According to CCSD(T)//PBE0-D3(BJ), the gas-phase reaction Sb(OtBu)3 + NH3 → Sb(NH2)(OtBu)2 + tBuOH (remark: not checked against measurements) has a molar enthalpy of reaction, Δ_rH_m, at 298 K of 38.6 kJ mol⁻¹. According to rev-vdW-DF2//r2SCAN+rVV10, the reaction Zr* + F* + Al(CH3)3(g) → Zr(CH3)* + AlF(CH3)2(g) at a top Zr atom (originally bonded to 6 F) on β-ZrF4(-111) (1.80 nm² cell) (remark: not checked against measurements) has a ligand uptake energy (negative = exothermic) of 0.36 eV. At the PBE0-D4//rev-vdW-DF2 level, solid Zr(C7H7)2Cl2 (C7H7 has SMILES C=Cc1cc[cH-]c1) (molecular crystal, space group C2/c, 2 formula units per primitive cell) (remark: the same calculation in rev-vdW-DF2 missed its lab check on differences between like compounds) shows a ΔE_sub (static, no vibrations) of 119.0 kJ mol⁻¹, an enthalpy change on sublimation at 298 K of 114.3 kJ mol⁻¹ and a D4 dispersion contribution to the static sublimation energy of 111.0 kJ mol⁻¹. At the BEEF-vdW on rescaled rev-vdW-DF2 geometries level, Al in place of one Si atom in the top plane of the Si-terminated C49-TiSi2(021) surface (axes a < c < b) (remark: the same calculation in rev-vdW-DF2 missed its lab check on pure metals; the real surface would probably be partly covered by its own adatoms; metastable, as the impurity lies lower away from the site) shows an E_f(Al_Si) with respect to solid Al and Si of 0.31 eV and an impurity segregation energy, E(this site) − E(same site type 5.4 Å deep) of -0.01 eV. According to HSE06-D3(BJ)//r2SCAN+rVV10, tricarbonyl(trimethylenemethane)ruthenium adsorbed on a full inhibitor layer of bis(dimethylamino)dimethylsilane (bound by SiMe2(NMe2)2 + H* → SiC4H12N* + C2H7N; 1.7 per nm²), less one molecule per cell, on amorphous HfO2 with 6.7 OH per nm² (1.19 nm² cell) (remark: not checked against measurements; one patch of a glass that a learned potential made) has a molecular adsorption energy (negative if bound) of -1.06 eV. According to r2SCAN, an O atom (bonded to 1 In, 1 Ga and 2 Zn; 2.65 Å from the defect) at an O vacancy holding one H (charge -1; as H on metal; the missing O was bonded to 1 In, 1 Ga and 2 Zn; nearest metals In at 1.7 Å, In at 2.1 Å, Zn at 2.2 Å, Ga at 2.7 Å and Zn at 3.2 Å) in amorphous In-Ga-Zn oxide (In:Ga:Zn = 1:1:2) (remark: not checked against measurements; a learned potential made the glass; metals trap two of the electrons, and in HSE06 such forms are almost never as stable as charge +1; includes a lasting rearrangement of the glass; without the cell's charged background, about 0.2 eV higher per unit of positive charge; with the core hole its sign may differ) has an initial-state contribution to the O 1s binding energy shift from the average over O atoms in the defect-free film of -0.94 eV and an initial-state oxygen 1s core-electron binding energy minus that of the same atom without the defect of -0.55 eV. At the PBE0-D3(BJ) level, the gas-phase reaction MoFCl4 → MoFCl3 + Cl shows a bond dissociation enthalpy at 298 K of 205.6 kJ mol⁻¹ and a reaction entropy at a temperature of 298 K and a pressure of 1 bar of 142 J/(mol K). At the r2SCAN+rVV10//rev-vdW-DF2 level, AlCl adsorbed on Rh(111) (remark: the same calculation in rev-vdW-DF2 missed its lab check; the slab's lower magnetic state isn't used) shows an energy of adsorption (negative = exothermic) of -3.87 eV and an E_form (ref. Al(s), HCl(g), H₂(g)) of -3.10 eV. According to r2SCAN, an O atom (bonded to 2 In and 2 Zn; 3.39 Å from the defect) at interstitial H (charge -1; as a hydroxyl; nearest metals In at 2.4 Å, Zn at 2.5 Å, Zn at 2.6 Å, Zn at 2.8 Å and Zn at 2.9 Å) in amorphous In-Zn mixed oxide with a molar In-to-Zn ratio of 1:3 (remark: such values missed their lab check; a learned potential made the glass; it may ionize in a larger cell; metals trap two of the electrons, and in HSE06 such forms are almost never as stable as charge +1; includes a lasting rearrangement of the glass) has a ¹⁷O quadrupolar coupling constant C_Q of 1.59 MHz and an EFG asymmetry parameter η of 0.17. According to r2SCAN+rVV10, a surface N atom (bonded to 4 Ta, and to C of the adsorbate; 0.5 Å above the adsorbate-free surface's top heavy atom) beside reacted hexafluorobutadiene (split into C4F2 (on N and Ta) and 4 × F (on Ta)) on uncovered, distorted (100) face of TaN in its cubic phase (coverage 0.65 per nm²) (remark: the thin slab distorts; the surface is metastable, as it has a lower form; other products may be lower) has a smallest bonded N–Ta distance of 2.21 Å, a length of the longest nitrogen–tantalum bond of 2.38 Å and a N–C bond length to the adsorbate of 1.41 Å. At the harmonic transition-state theory on r2SCAN+rVV10//rev-vdW-DF2 level, SiHI₂* → SiHI* + I* on the Si-terminated CoSi₂(111) surface (remark: the same calculation in rev-vdW-DF2 missed its lab check on barriers) shows a base-10 logarithm of the forward reaction rate constant in s⁻¹ at 200 °C of 13.0, a base-10 logarithm of the forward reaction rate constant in s⁻¹ at 300 °C of 13.1, a base-10 logarithm of the forward reaction rate constant in s⁻¹ at 400 °C of 13.1 and a log10 of the reverse rate constant in s⁻¹ at 300 °C, per site at unit coverages of 7.2. According to rev-vdW-DF2, the band of the O-H stretch of OH bonded to two Zr (the lower in wavenumber of 2 such; one mode per cell) at the reacting site after the step O-H* + HfCl4 → O-HfCl3* + HCl on hydroxylated monoclinic ZrO2(-111), with 4.5 bridging OH per nm² (1.3 nm² cell) (remark: such values missed their lab check in r2SCAN+rVV10; the product may have lower forms) has a vibrational frequency in the harmonic approximation of 3585 cm^-1.